{"compound": "wurtzite aluminum nitride", "system": "Ir_Al defect, charge 0, spin 1, about C3v symmetry, nucleus: Al with 4 N at 1.85 to 1.89 Å, 3.16 Å from the atom with the most spin, mean of 6 alike", "method": "PBEsol on HSE06 geometries", "remark": "the isotropic part lacks core polarization", "a_iso(²⁷Al) [MHz]": 9.68, "axial part b of the aluminum-27 hyperfine interaction (A∥ = A_iso + 2b) [MHz]": 0.73}
{"compound": "α-Al2O3", "space_group": "R-3c", "system": "Mn on Al's site, charge -1, spin 5/2, about C3 symmetry, nucleus: Al with 6 O at 1.85 to 1.99 Å, 3.41 Å from the atom with the most spin, mean of 3 alike", "method": "PBEsol on HSE06 geometries", "remark": "the isotropic part lacks core polarization", "a_iso(²⁷Al) [MHz]": 2.27, "axial part b of the aluminum-27 hyperfine interaction (A∥ = A_iso + 2b) [MHz]": 0.58}